When BiGeTe3 (P-31m, #162) is calculated with HSE06 with spin-orbit coupling, the excess of the least direct gap over the band gap by HSE06 with spin-orbit coupling is 0.00 eV and the narrowing of HSE06's band gap by spin-orbit coupling is 0.67 eV.

We ran HSE06 with spin-orbit coupling on InSiS3 (P-31m, #162) and found that its excess of the least direct gap over the band gap by HSE06 with spin-orbit coupling is 0.82 eV and its narrowing of HSE06's band gap by spin-orbit coupling is 0.00 eV.